DFT results

Ir(111)-(2×2) with 0.25 ML of O in fcc sites, surface Ir atom (bonded to O and 9 Ir, and to Sn of the adsorbate; 1.2 Å below the adsorbate-free surface's top heavy atom) beside intact adsorbed Sn(NMe2)4, surface coverage 0.98 nm⁻²
functional: r²SCAN ΔSCF on r²SCAN+rVV10 geometries
remark: its lab check passed, but had no case like this; partly dissociated, with a bond stretched by over 18%
Ir 4f7/2 XPS peak position on a Fermi-referenced binding-energy scale calibrated with one measured line: 60.76 eV
Ir 4f7/2 CLS relative to the substrate component: -0.05 eV
initial-state term of ΔE_B(Ir 4f7/2) relative to the substrate line: -0.19 eV
final-state relaxation term in BE(Ir 4f7/2) − BE(substrate Ir 4f7/2): 0.14 eV